## Mg₄CaBaAs₄ (Cmme, No. 67)
r2SCAN meta-GGA results
atomic volume: 24.6 Å^3/atom